Calculated properties

| crystal | space group | theory | CIE L* | CIE a* | CIELAB b* | C* (CIELAB color) |
|---|---|---|---|---|---|---|
| SrAu$_{4}$ZnAl$_{2}$ | R-3m | DFT-r2SCAN | 86 | 0.00 | 5 | 5 |
| Zr$_{6}$FeZn$_{2}$ | P-62m | DFT-r2SCAN | 79 | 0.00 | 0.00 | 0.00 |
| Pa$_{2}$RhC$_{2}$ | I4/mmm | DFT-r2SCAN | 76 | -4 | 1 | 4 |
| Ag$_{2}$Au$_{5}$Zn | I4/mmm | DFT-r2SCAN | 91 | -2 | 31 | 31 |
| Ba3MgZn2 | P4/mmm | DFT-r2SCAN | 81 | -5 | 0.00 | 5 |
| GdNi$_{2}$B$_{2}$C (gadolinium nickel borocarbide) | I4/mmm | DFT-r2SCAN | 76 | 0.00 | 1 | 1 |
| BaAgGe$_{2}$ | Cmcm | DFT-r2SCAN | 72 | 2 | 1 | 2 |
| Ca$_{4}$Hg$_{3}$Sb | I4/mmm | DFT-r2SCAN | 81 | 1 | 5 | 5 |